Computed values

Within HSE06, Ca<sub>2</sub>HfNbSb<sub>4</sub> (P2/m) (remark: without LO-TO splitting) is found to have a maximum zone-center phonon frequency (no LO-TO splitting) of 210 1/cm.

Cu<sub>3</sub>Ga (Fm-3m) was studied in LDA (remark: without LO-TO splitting), where its maximum zone-center phonon frequency (no LO-TO splitting) equals 226 1/cm.

Within PBEsol, ScPt<sub>2</sub>In (P4/mmm) (remark: without LO-TO splitting) is found to have a maximum zone-center phonon frequency (no LO-TO splitting) of 297 1/cm.

Within rVV10, As<sub>4</sub>Se<sub>3</sub> (Pnma) (remark: without LO-TO splitting) is found to have a maximum zone-center phonon frequency (no LO-TO splitting) of 250 1/cm.

CdZn<sub>3</sub>TeSe<sub>3</sub> (Pm) was studied in PET-MAD-S 1.6 (machine-learned potential) (remark: without LO-TO splitting), where its maximum zone-center phonon frequency (no LO-TO splitting) equals 215 1/cm.

Within rev-vdW-DF2, L12 TaCo3 (Pm-3m) (remark: without LO-TO splitting) is found to have a maximum zone-center phonon frequency (no LO-TO splitting) of 265 1/cm.

Within LDA, NaCaBi (F-43m) (remark: without LO-TO splitting) is found to have a maximum zone-center phonon frequency (no LO-TO splitting) of 170 1/cm.

MnPt<sub>5</sub> (Cmmm) was studied in MACE-MPA-0 (machine-learned potential) (remark: without LO-TO splitting), where its maximum zone-center phonon frequency (no LO-TO splitting) equals 199 1/cm.

Within r2SCAN, CuZnAs (P63mc) (+0.8% biaxial strain in the (11-20) plane) (remark: without LO-TO splitting) is found to have a maximum zone-center phonon frequency (no LO-TO splitting) of 229 1/cm.

La<sub>2</sub>Mn<sub>2</sub>O<sub>3</sub>S<sub>2</sub> (I4/mmm) was studied in PET-OMat-S (machine-learned potential) (remark: without LO-TO splitting), where its maximum zone-center phonon frequency (no LO-TO splitting) equals 504 1/cm.

Cd7SeTe6 (R3m) was studied in PBEsol (remark: without LO-TO splitting), where its maximum zone-center phonon frequency (no LO-TO splitting) equals 183 1/cm.

Within HSE06, Cs<sub>2</sub>Pb<sub>2</sub>I<sub>2</sub>Cl<sub>3</sub>Br (Amm2) (+3.6% shear strain between [100] and [001]) (remark: without LO-TO splitting) is found to have a maximum zone-center phonon frequency (no LO-TO splitting) of 213 1/cm.

Within PBEsol, TiMnMo (Imma) (remark: without LO-TO splitting) is found to have a maximum zone-center phonon frequency (no LO-TO splitting) of 380 1/cm.

Mg<sub>2</sub>Hg<sub>3</sub>Zn<sub>3</sub>Se<sub>8</sub> (P3m1) was studied in PBEsol (remark: without LO-TO splitting), where its maximum zone-center phonon frequency (no LO-TO splitting) equals 309 1/cm.

Pb<sub>4</sub>Si<sub>3</sub>C (P3m1) was studied in r2SCAN (remark: without LO-TO splitting), where its maximum zone-center phonon frequency (no LO-TO splitting) equals 470 1/cm.

Within PBEsol, PtGaGe (F-43m) (remark: without LO-TO splitting) is found to have a maximum zone-center phonon frequency (no LO-TO splitting) of 166 1/cm.

Co<sub>3</sub>Si (P6<sub>3</sub>/mmc) (+1% biaxial strain in the (10-10) plane) was studied in r2SCAN (remark: without LO-TO splitting), where its maximum zone-center phonon frequency (no LO-TO splitting) equals 358 1/cm.

Measurements on unstrained MgWO4 (wolframite, P2/c) find a highest zone-centre phonon of 916.8 cm⁻¹ (highest Raman-active mode (Ag); infrared modes not listed, Raman spectroscopy). Within HSE06, wolframite-type MgWO<sub>4</sub> (+1% biaxial strain in the (001) plane) (remark: without LO-TO splitting) is found to have a maximum zone-center phonon frequency (no LO-TO splitting) of 933 1/cm.

Sr<sub>3</sub>Fe<sub>2</sub>O<sub>5</sub> (Immm) was studied in SevenNet-l3i5 (machine-learned potential) (remark: without LO-TO splitting), where its maximum zone-center phonon frequency (no LO-TO splitting) equals 449 1/cm.

Within r2SCAN+D4, ordered Cd<sub>0.25</sub>Zn<sub>0.75</sub>Te (P-4m2) (remark: without LO-TO splitting) is found to have a maximum zone-center phonon frequency (no LO-TO splitting) of 194 1/cm.

Fr<sub>2</sub>AsOCl<sub>4</sub>F (I4mm) (-2.4% uniaxial strain along [001]) was studied in r2SCAN (remark: without LO-TO splitting), where its maximum zone-center phonon frequency (no LO-TO splitting) equals 858 1/cm.

Y2IrSi (Amm2) (+2% uniaxial strain along [001], other dimensions held) was studied in PET-OMat-S (machine-learned potential) (remark: without LO-TO splitting), where its maximum zone-center phonon frequency (no LO-TO splitting) equals 306 1/cm.

Within r2SCAN, In<sub>3</sub>GaNSb<sub>3</sub> (R3m) (remark: without LO-TO splitting) is found to have a maximum zone-center phonon frequency (no LO-TO splitting) of 504 1/cm.

HfTiGe<sub>2</sub>O<sub>8</sub> (Pmmm) was studied in PBEsol (remark: without LO-TO splitting), where its maximum zone-center phonon frequency (no LO-TO splitting) equals 835 1/cm.

SrAgSi<sub>3</sub> (I4mm) was studied in PBEsol (remark: without LO-TO splitting), where its maximum zone-center phonon frequency (no LO-TO splitting) equals 354 1/cm.

Within PBEsol, Sc6As3TeSe2 (C2/m) (remark: without LO-TO splitting) is found to have a maximum zone-center phonon frequency (no LO-TO splitting) of 282 1/cm.

CuCdAlS<sub>3</sub> (Cm) (+2% biaxial strain in the (001) plane, other dimensions held) was studied in r2SCAN (remark: without LO-TO splitting), where its maximum zone-center phonon frequency (no LO-TO splitting) equals 452 1/cm.

ordered SnS<sub>0.8</sub>Se<sub>0.2</sub> (R-3m) (on the lattice of Pb5S4Se) was studied in PET-OMAD-S (machine-learned potential) (remark: without LO-TO splitting), where its maximum zone-center phonon frequency (no LO-TO splitting) equals 196 1/cm.

Within PET-MAD-S 1.6+D3(BJ) (machine-learned potential), FrRbAg<sub>2</sub>Te<sub>2</sub> (P-3m1) (at 1.5 GPa) (remark: without LO-TO splitting) is found to have a maximum zone-center phonon frequency (no LO-TO splitting) of 144 1/cm.

MnCo<sub>5</sub>Ni<sub>2</sub> (I4/mmm) (on the lattice of MnCo5Pt2) was studied in PBEsol (remark: without LO-TO splitting), where its maximum zone-center phonon frequency (no LO-TO splitting) equals 248 1/cm.

Within PET-OMat-S (machine-learned potential), RhAg<sub>4</sub> (I4/m) (-2.4% uniaxial strain along [001]) (remark: without LO-TO splitting) is found to have a maximum zone-center phonon frequency (no LO-TO splitting) of 164 1/cm.

Within PBEsol, Au<sub>2</sub>SnSb (R-3m) (+0.75% biaxial strain in the (11-20) plane) (remark: without LO-TO splitting) is found to have a maximum zone-center phonon frequency (no LO-TO splitting) of 122 1/cm.